[r2SCAN meta-GGA] glassy 64.7ZnO–10.2In2O3–9.6Ga2O3–15.6SnO2 (mol%) (remark: a learned potential made the glass): zero-frequency dielectric constant = 13.7
[r2SCAN+rVV10] glassy 65.6SiO2–31.8GeO2–2.6P2O5 (mol%) (remark: a learned potential made the glass): volumetric mass density = 2.707 g/cm3, E = 60.3 GPa, average cation CN = 4.01, average distance between bonded atoms = 1.658 Å, formation energy = -2.54 eV/atom
[r2SCAN with HSE06's shift] amorphous Ba37Ti31Hf19Si13 oxide (remark: a learned potential made the glass): calculated Tauc band gap = 4.69 eV, refractive index (633 nm) = 1.907
[r2SCAN with HSE06's shift] amorphous Ga92In8 oxide (remark: a learned potential made the glass): refractive index (633 nm) = 1.918
[r2SCAN meta-GGA] non-crystalline Co77B12P11 (remark: a learned potential made the glass): volumetric mass density = 8.145 g/cm3, mean number of nearest neighbours = 11.9, average distance between bonded atoms = 2.426 Å, formation energy = -0.0438 eV/atom
[r2SCAN meta-GGA] glassy Si0.94Al0.06O0.237N1.156 (remark: a learned potential made the glass): zero-frequency dielectric constant = 8.22
[r2SCAN meta-GGA] non-crystalline Ni62B38 (remark: a learned potential made the glass): volumetric mass density = 7.662 g/cm3, mean number of nearest neighbours = 11.3, average distance between bonded atoms = 2.292 Å, formation energy = -0.165 eV/atom
[r2SCAN meta-GGA] glassy Si54H34N12 (ρ = 2.168 g/cm³) (remark: a learned potential made the glass): zero-frequency dielectric constant = 10.0
[r2SCAN+rVV10] glassy 50.3SnO2–15.5In2O3–13.5Ga2O3–20.6ZnO (mol%) (remark: a learned potential made the glass): volumetric mass density = 6.277 g/cm3, E = 115 GPa, average cation CN = 5.32, average distance between bonded atoms = 2.051 Å, formation energy = -1.79 eV/atom
[r2SCAN meta-GGA] non-crystalline Co74P21Ga5 (remark: a learned potential made the glass): volumetric mass density = 8.034 g/cm3, mean number of nearest neighbours = 11.8, average distance between bonded atoms = 2.485 Å, formation energy = -0.129 eV/atom
[r2SCAN meta-GGA] non-crystalline Co71Si17B12 (remark: a learned potential made the glass): volumetric mass density = 7.756 g/cm3, mean number of nearest neighbours = 12.0, average distance between bonded atoms = 2.437 Å, formation energy = -0.0878 eV/atom
[r2SCAN with HSE06's shift] amorphous Ge31Se36S33 (remark: a learned potential made the glass; this method failed a lab check: Tauc gap, between like materials): calculated Tauc band gap = 1.78 eV
[r2SCAN meta-GGA] glassy 60.7ZrO2–34.6HfO2–4.7Al2O3 (mol%) (remark: a learned potential made the glass): zero-frequency dielectric constant = 19.9
[r2SCAN with HSE06's shift] glassy 26.4In2O3–50SnO2–12.5Al2O3–11.1HfO2 (mol%) (remark: a learned potential made the glass): refractive index (633 nm) = 2.027
[r2SCAN meta-GGA] glassy Si0.66Al0.34O1.073N0.505 (remark: a learned potential made the glass): zero-frequency dielectric constant = 6.88
[r2SCAN with HSE06's shift] glassy 18.7Al2O3–36SrO–30.7HfO2–14.7Nb2O5 (mol%) (remark: a learned potential made the glass): calculated Tauc band gap = 4.65 eV, refractive index (633 nm) = 1.891